First-principles data

Task: estimate the DFT (r2SCAN) result for the (100) surface of CoNiGeSi in P21 (9.2 Å film) (remark: doubtful: it includes the strain energy of another functional's geometry).
Answer: surface formation energy 1.31 J/m2

Task: estimate the DFT-PBE result for KCrSbAsS7 in P1.
Answer: magnetization M 0.27 μ_B/atom

Q: What does DFT-PBEsol give for a neutral Pt self-interstitial in orthorhombic ordered PtGe0.25Si0.75 in Pmc2_1 (32-atom supercell, elemental reference states) (remark: doubtful: it includes the strain energy of another functional's geometry)?
A: The formation enthalpy is 1.15 eV.

Q: What does PBE+D3 give for a neutral Sn vacancy in SnGeSe4 in I-4 (under +0.8% of biaxial strain in the (001) plane, 30-atom cell, from the pure elements)?
A: The formation enthalpy is 2.93 eV.

Q: What does HSE06@PBE give for orthorhombic PdLi2O2 in Immm?
A: The calculated band-gap energy is 2.98 eV.

Task: estimate the DFT-PBE result for GaAlSb2 in Cm.
Answer: mean atomic volume 30.0 Å3/atom

Task: estimate the DFT (r2SCAN) result for monoclinic ordered Cd0.25Mg0.25Zn0.5S0.5Se0.5 in P2 (remark: doubtful: it includes the strain energy of another functional's geometry).
Answer: formation energy referenced to the Cmm2 phases of CdZn3S2Se2 and CdMg3S2Se2 6.235 meV/atom

Q: What does PET-OMat-S (machine-learned potential) give for monoclinic InGa2N3 in P2_1/m?
A: The mean atomic volume is 13.0 Å3/atom.

Q: What does DFT (LDA) give for a (010)-oriented monoclinic In2Cu3ScO6 surface in C2/m (slab thickness = 14.8 Å) (remark: doubtful: it includes the strain energy of another functional's geometry)?
A: The surface formation energy is 1.11 J/m2.

Q: What does PET-MAD-S 1.6 (machine-learned potential) give for orthorhombic ordered MoAs0.5P0.5 in Pmc2_1?
A: The mean atomic volume is 15.5 Å3/atom.

Task: estimate the DFT-PBEsol result for Ge on a lattice site in cubic diamond (carbon) (sublattice concentration 1/54).
Answer: lattice parameter along the a axis 3.600 Å, mean distance between the dopant and its 4 nearest neighbours 1.769 Å and atomic volume change ΔΩ/Ω_0 3.671 %

Task: estimate the DFT-PBE result for a (11-20)-oriented rhombohedral ordered InP0.2As0.8 surface in R3m (slab thickness = 6.4 Å).
Answer: EA 4.40 eV

Task: estimate the DFT-PBEsol result for monoclinic ordered Ga0.5Al0.5As0.5Sb0.5 in Cm.
Answer: m_e* 0.04 m_e

Task: estimate the DFT-PBE result for Cd substituting for Al in ScIn2AlO6 in R3 (1 in 4).
Answer: substitution energy E_sub 6.87 eV

Q: What does DFT-PBE give for a (010)-oriented monoclinic Bi4AsTe4I surface in C2/m (slab thickness = 6.5 Å)?
A: The mean nearest-neighbour (NN) spacing is 2.939 Å, the geometric slab thickness excluding atomic radii is 4.819 Å and the shortest interatomic contact is 2.442 Å.

Q: What does hybrid DFT (HSE06) give for a sheet of Sb2SeTe2 (remark: doubtful)?
A: The ionization potential (IP) is 5.66 eV.